Computed values

compound & symmetry & theory & total magnetic moment per atom [μB per atom] \\
\hline
RaRhCuH$_6$ & #12 & DFT-r2SCAN & 0.00 \\